Calculated properties

Ca4Zn [I4/m] (fixed Sr4Zn cell) was studied in LDA, where its calculated band gap equals 0.00 eV.

Within MS0, NiPdSi4 [P4/mmm] is found to have a calculated band gap of 0.00 eV.

Within PBEsol+DMFT, CdI2-type VI2 [P-3m1] (+3% axial strain along [1-100] at fixed cross-section) is found to have a calculated band gap of 2.54 eV.

Mn2AlPb [I4mm] (fixed Mn2AlGe cell) was studied in r²SCAN+rVV10, where its calculated band gap equals 0.00 eV.

Sr2BiSbO6 [R-3] was studied in SCAN+rVV10, where its calculated band gap equals 2.65 eV.

Cd3HgS3Te [Cm] was studied in r²SCAN+D3(BJ)-ATM, where its calculated band gap equals 0.52 eV.

Within PBE0, CdSiP2 [I-42d] (at 2 GPa) is found to have a calculated band gap of 2.63 eV. When CdSiP2 (chalcopyrite, I-42d) at ambient pressure is measured, the band gap is 2.1 eV (300 K).

MgLaAgP2 [P3m1] (fixed MgLaAuP2 cell) was studied in LDA, where its calculated band gap equals 0.62 eV.

ScSb3STe5 [Pm] was studied in HISS, where its calculated band gap equals 0.80 eV.

CsAgPo [P4/nmm] (+2% biaxial strain in the (001) plane) was studied in HSE06, where its calculated band gap equals 1.05 eV.

NaYSeTe [I2_12_12_1] (+0.8% equibiaxial strain in (001)) was studied in HSE06, where its calculated band gap equals 2.99 eV.

Sc2S2Te [Immm] (+4.5% equibiaxial strain in (100)) was studied in GLLB-SC, where its calculated band gap equals 1.59 eV.